* Cs₂Cu₂SSe in Amm2, no. 38, neutral S vacancy, vs. pure elements, 36 atoms/cell: HSE06 formation energy 3.7 eV
* MnS2O6F2 in P-3, neutral S vacancy, 33-atom cell: optPBE-vdW (remark: doubtful) total magnetization of the cell 8.999 μ_B, highest spin moment of any atom 3.143 μ_B
* Pt₂Au, (0001) film, roughly 14 Å in thickness, a {111} face of the cubic parent, outermost platinum substituted with nickel: PBEsol net spin moment 0.3 μB per atom
* Y₅HfP₆ in C2/m, no. 12: MACE-MPA-0 (machine-learned potential) (remark: without LO-TO splitting) ω_max(Γ) 318 1/cm
* CdO in Pm-3n, (001) surface, 11.4 Å film: r²SCAN IP 5.5 eV
* CO2 in C2: r²SCAN electron effective mass 1.82 m₀
* Ag₅ZnSb in P4/mmm, no. 123, Ni replacing Zn, sublattice concentration 1/4: HSE06 DOS within ~0.4 eV of E_F 0.331 states/eV per atom
* Ti5C3P2 in R-3m, neutral Ti vacancy (site 1 of 3), 40-atom cell: TASK DOS within ~0.4 eV of E_F 0.352 states/eV per atom
* Y₃ZrIr₈ in Cm, no. 8, neutral Y vacancy (next to 12 Ir, 1 Y and 3 Zr), vs. pure elements, 36 atoms/cell: MS-PBEl (remark: doubtful: it includes the strain energy of another functional's geometry) formation energy 3.7 eV
* Ag₂TlBiCl₆ in R3, no. 146, neutral Ag vacancy (site 1 of 2), 30-atom host supercell: LDA (remark: doubtful) total magnetization of the cell 0.479 μ_B, highest spin moment of any atom 0.092 μ_B
* Rh7Co2 in P-31m, neutral Co vacancy, 27-atom cell: HSE06 (remark: not the ground state) DOS within ~0.4 eV of E_F 0.770 states/eV per atom, DOS spin polarization near E_F -12.09 %, total magnetization of the cell 26.55 μ_B, highest spin moment of any atom 2.491 μ_B
* Ca₂SCl₂ in R3̄m, no. 166: r2SCAN+D3(BJ) electron effective mass 0.80 m₀
* Au₂In₂BiSb in P4̄m2, no. 115: LAK DOS within ~0.4 eV of E_F 0.325 states/eV per atom
* MnFe₂CoPt₂ in P4mm, no. 99, (110) face, 7.4-Å-thick slab: PBEsol DOS within ~0.2 eV of E_F 1.229 states/eV per atom, DOS spin polarization near E_F -25.47 %, highest spin moment of any atom 3.194 μ_B
* V2NAs in P63/mmc, (11-20) surface, 4.6 Å film: r²SCAN DOS within ~0.2 eV of E_F 0.740 states/eV per atom
* Co4NiPtAl6 in C2/m: HSE06 net spin moment 0.3 μB per atom
* TaRh₆Pt₅ in Cmmm, no. 65: r2SCAN+SOC (remark: doubtful: it includes the strain energy of another functional's geometry) ΔH_f -0.3 eV/atom
* orthorhombic magnesium silicon nitride in Pna2₁, no. 33, Lu replacing Mg, sublattice concentration 1/8: r²SCAN total magnetization of the cell 1 μ_B, highest spin moment of any atom 0.153 μ_B
* beta-silver aluminium oxide, Na replacing Ag, sublattice concentration 1/8: SOGGA (remark: doubtful: it includes the strain energy of another functional's geometry) energy of substitution -2.9 eV
* In₂Al₃P₅ in C2, no. 5, (100) face, 13.3-Å-thick slab: PBEsol+D3(BJ) (remark: doubtful: it includes the strain energy of another functional's geometry) E_surf 1.4 J/m2
* InGa4Al3Se8 in P3m1, Ge substituting for Al (site 1 of 3), 1 in 12: r2SCAN+D3(BJ) a-axis length 3.789 Å, c-axis lattice parameter 32.62 Å, average bond length at the dopant site (4 nearest neighbors) 2.550 Å, volumetric strain based on volume per atom 0.342 %
* MgV₄AlC₂ in P6̄m2, no. 187, neutral Al vacancy, 32-atom host supercell: optB88-vdW DOS within ~0.4 eV of E_F 0.726 states/eV per atom
* Sc3Zn8Al in R3m, Si substituting for Al, 1 in 4: r²SCAN (remark: doubtful) energy of substitution 0.6 eV
* Sc₂Zn₃Si in Fmmm, no. 69, neutral Zn vacancy (site 1 of 2), vs. pure elements, 36 atoms/cell: PBEsol formation energy 1.5 eV
* BaPtNiAl₅ in Imm2, no. 44: PBEsol DOS within ~0.2 eV of E_F 0.325 states/eV per atom
* InGaAl2P4 in R3m, Si substituting for P (next to 3 Al and 1 Ga), 1 in 16: HSE06 theoretical largest energy gap near the Fermi level 1.741 eV, theoretical energy separation between the highest filled and lowest empty states 0.000 eV
* Y₃AlSe₂ in Immm, no. 71, (001) face, 12.7-Å-thick slab: LDA WF 3.1 eV
* TiSbSe4, sheet: HSE06 WF 5.6 eV
* gamma-Nb₄N₃ in I4/mmm, no. 139, Ta replacing Nb (5-fold site), sublattice concentration 1/20: r2SCAN+SOC (remark: doubtful: it includes the strain energy of another functional's geometry) energy of substitution 0.1 eV
* Zr₅ScFe₄Cu₂ in I4/mmm, no. 139: r²SCAN density 7.297 g/cc, mean nearest-neighbor separation 2.727 Å, a-axis length 4.448 Å, c-axis lattice parameter 19.59 Å, average nearest-neighbor distance around Sc (CN = 13) 2.902 Å, average nearest-neighbor distance around Zr (CN = 13) 2.910 Å
* Fe₁₅GaGe₄ in P4/mmm, no. 123: PBEsol DOS within ~0.4 eV of E_F 0.823 states/eV per atom, DOS spin polarization near E_F -51.06 %, arithmetic mean of the Voigt and Reuss shear moduli 78.65 GPa, Hill-averaged Young's modulus 209.6 GPa, C11 260.7 GPa, C12 182.6 GPa
* Ga2Al2B2As5P in C2: r²SCAN V/N 19 Å³ per atom